DFT results

the aqueous cleavage of the Si-O bond of Si(OH)3-OH by H2SO4, 3 further explicit waters, etchant at 1 mol/L, its parts already together, associative path / r2SCAN-D4/SMD//B3LYP-D4 (remark: this method missed its lab check; the change with temperature is unreliable) / log10 of the per-bond transition state theory rate in s⁻¹ at 80 °C with 1 M preformed etchant complex: 4.4 / log10 of the per-bond transition state theory rate in s⁻¹ at 160 °C with 1 M preformed etchant complex: 4.1
aqueous cleavage of the Si-F bond of Si(OSiH3)3-F (a cluster model of fluorinated SiO2) by H3PO4, microsolvated by 3 extra waters, 1 mol/L etchant, associative route / ωB97M-V/C-PCM//B3LYP-D4 (remark: this method missed its lab check; the change with temperature is unreliable) / log10 of the Eyring rate constant per bond (s⁻¹) at 80 °C and 1 M etchant: -0.8 / log10 of the Eyring rate constant per bond (s⁻¹) at 160 °C and 1 M etchant: -0.5
aqueous Si-N scission with HF2⁻ as the etching species (Si(NH2)3-N(CH3)SiH3 cluster for SiCN), microsolvated by 3 extra waters, 1 mol/L etchant, associative route / r2SCAN-D4/SMD//B3LYP-D4 (remark: this method missed its lab check; the change with temperature is unreliable; probably overstates the barrier, as another protonated group would leave first; ωB97M-V's Si-N barriers are far below those from measured etch rates) / log10 of the Eyring rate constant per bond (s⁻¹) at 80 °C and 1 M etchant: 4.3
the aqueous cleavage of the Si-N bond of Si(CH3)(OH)2-NHSiH3 (a cluster model of SiCN) by HF, 3 further explicit waters, etchant at 1 mol/L, associative path / PBE0-D3(BJ)/SMD//B3LYP-D4 (remark: this method missed its lab check; the change with temperature is unreliable; ωB97M-V's Si-N barriers are far below those from measured etch rates) / log10 of the Eyring rate constant per bond (s⁻¹) at 80 °C and 1 M etchant: 3.6
the aqueous oxidation of the Ge-Ge bond of GeH(GeH3)(SiH3)-GeH3 (a cluster model of SiGe) by peracetic acid, 3 further explicit waters, etchant at 1 mol/L, one-step oxidation / r2SCAN-D4/SMD//B3LYP-D4 (remark: this method missed its lab check; the change with temperature is unreliable; B3LYP-D4 and ωB97M-V disagree, so the saddle may be misplaced; ωB97M-V's barriers for Ge and SiGe are far above those from measured etch rates) / log10 of the Eyring rate constant per bond (s⁻¹) at 80 °C and 1 M etchant: -2.7
Si–H oxidation reaction of SiH3-H with the HO2⁻ ion in aqueous solution, stepwise oxidation mechanism, 3 additional explicit waters, etchant concentration 1 mol/L / LC-ωPBE-D3(BJ)/SMD//B3LYP-D4 (remark: this method missed its lab check; the change with temperature is unreliable) / log10 of the Eyring rate constant per bond (s⁻¹) at 80 °C and 1 M etchant: -3.5
aqueous cleavage of the Si-H bond of Si(SiH3)(PH2)(OH)-H (a cluster model of silicon with phosphorus) by OH⁻, microsolvated by 3 extra waters, 1 mol/L etchant, associative route / DLPNO-CCSD(T)/CBS//B3LYP-D4 plus ωB97M-V/SMD solvation (remark: this method missed its lab check; the change with temperature is unreliable) / log10 of the Eyring rate constant per bond (s⁻¹) at 80 °C and 1 M etchant: 3.0
the aqueous cleavage of the Si-O bond of SiF3-OB(OH)2 (a cluster model of borosilicate glass) by H3PO4, 3 further explicit waters, etchant at 1 mol/L, associative path / r2SCAN-D4/SMD//B3LYP-D4 (remark: this method missed its lab check; the change with temperature is unreliable; rough, as its top isn't a saddle) / log10 of the Eyring rate constant per bond (s⁻¹) at 80 °C and 1 M etchant: 7.7 / log10 of the Eyring rate constant per bond (s⁻¹) at 160 °C and 1 M etchant: 6.7
reaction of the F⁻ anion with Ge(SiH3)(OH)2–SiH3 (model compound for SiGe) that cleaves the Ge–Si linkage in water, microsolvated by 4 extra waters, 1 mol/L etchant, associative route / r2SCAN-D4/SMD//B3LYP-D4 (remark: this method missed its lab check; the change with temperature is unreliable; ωB97M-V's barriers for Ge and SiGe are far above those from measured etch rates) / log10 of the Eyring rate constant per bond (s⁻¹) at 80 °C and 1 M etchant: -5.9
the aqueous oxidation of the Ge-Si bond of GeH3-SiH3 (a cluster model of SiGe) by HO2⁻, 3 further explicit waters, etchant at 1 mol/L, multistep oxidation / DLPNO-CCSD(T)/CBS//B3LYP-D4 plus ωB97M-V/SMD solvation (remark: this method missed its lab check; the change with temperature is unreliable; ωB97M-V's barriers for Ge and SiGe are far above those from measured etch rates) / log10 of the Eyring rate constant per bond (s⁻¹) at 80 °C and 1 M etchant: 6.1
cleavage of the Ga–P bond by HF in water for the Ga(OH)2(H2O)-PH2 cluster model of GaP, 2 additional explicit waters, etchant concentration 1 mol/L, via initial coordination of the entering group to the metal / r2SCAN-D4/SMD//B3LYP-D4 (remark: this method missed its lab check; the change with temperature is unreliable; the metal has fewer neighbors than in many solids, so may react far more easily than its film; the metal may hold too few waters; ωB97M-V's barriers on metals are below measured ones) / log10 of the Eyring rate constant per bond (s⁻¹) at 80 °C and 1 M etchant: 4.8
wet-chemical Si-H bond oxidation by aqueous Br2 in a SiH(SiH3)2-H cluster representing silicon, extra explicit H2O: 3, etchant: 1 mol/L, mechanism: one-step oxidation / r2SCAN-D4/SMD//B3LYP-D4 (remark: this method missed its lab check; the change with temperature is unreliable; rough, as its top isn't a saddle) / log10 of the Eyring rate constant per bond (s⁻¹) at 80 °C and 1 M etchant: 5.8
the aqueous cleavage of the Si-O bond of SiF2-O in the ring SiF2O(SiH2O)4 (a cluster model of SiO2) by water (helped by H3PO4), 3 further explicit waters, etchant at 1 mol/L, associative path / r2SCAN-D4/SMD//B3LYP-D4 (remark: this method missed its lab check; the change with temperature is unreliable) / log10 of the Eyring rate constant per bond (s⁻¹) at 80 °C and 1 M etchant: 3.3 / log10 of the Eyring rate constant per bond (s⁻¹) at 160 °C and 1 M etchant: 2.9
the aqueous cleavage of the Al-N bond of Al(OH)2(H2O)-NHAl(OH)2(H2O) (a cluster model of AlN) by H2PO4⁻, 3 further explicit waters, etchant at 1 mol/L, a path on which the metal first binds the new group / ωB97M-V/C-PCM//B3LYP-D4 (remark: this method missed its lab check; the change with temperature is unreliable; the metal has fewer neighbors than in many solids, so may react far more easily than its film; the metal may hold too few waters; ωB97M-V's barriers on metals are below measured ones; forms with a further bridge, which can be much lower, were left out) / log10 of the Eyring rate constant per bond (s⁻¹) at 80 °C and 1 M etchant: 7.9 / log10 of the Eyring rate constant per bond (s⁻¹) at 160 °C and 1 M etchant: 8.9
Si-O bond breaking by H2O in the water-solvated Si(OH)3-OSiH3 cluster model of SiO2, extra explicit H2O: 4, medium: pure water, mechanism: associative / r2SCAN-D4/SMD//B3LYP-D4 (remark: this method missed its lab check; the change with temperature is unreliable) / log₁₀(k_TST/s⁻¹) per bond (pure H₂O, 80 °C): 0.9 / log₁₀(k_TST/s⁻¹) per bond (pure H₂O, 160 °C): 1.0
Si–Si bond cleavage in the SiGe cluster model SiH2(OH)-Si(SiH3)(GeH3)2 by OH⁻ in aqueous solution, 1 M etchant, +3 explicit H2O, direct reaction, no adduct formed / ωB97M-V/C-PCM//B3LYP-D4 (remark: this method missed its lab check; the change with temperature is unreliable) / log10 of the Eyring rate constant per bond (s⁻¹) at 80 °C and 1 M etchant: 3.3